Computed values

Q: What does r²SCAN give for O6 Sr2 W1 Zn1(100) (I4/m, no. 87)?
A: The surface energy is 1.02 J/m².

Task: estimate the r²SCAN result for Ca1 Tl1 Y1 (P6_3/mmc, no. 194).
Answer: volume 29.0 Å³ per atom

Q: What does r2SCAN+U give for Li6Fe2O7 (P21212)?
A: The volume is 10.4 Å³ per atom.

Q: What does r²SCAN give for Ge1 O8 Zr3 (I-42m, no. 121) (temperature: 300, grain: 1)?
A: The lattice thermal conductivity in its best direction at 300 K by the Boltzmann equation in r2SCAN is 4.93 W/(m K), the mean lattice thermal conductivity with one isotope of each element at 300 K by the Boltzmann equation in r2SCAN is 4.64 W/(m K), the share of the heat-carrying phonons' scattering that is by four-phonon collisions at 300 K by the Boltzmann equation in r2SCAN is 7.6 %, the free path beyond which half of the heat is carried at 300 K by the Boltzmann equation in r2SCAN is 10.2 nm, the lattice thermal conductivity along a at 300 K by the Boltzmann equation in r2SCAN is 4.93 W/(m K) and the lattice thermal conductivity along b at 300 K by the Boltzmann equation in r2SCAN is 4.93 W/(m K).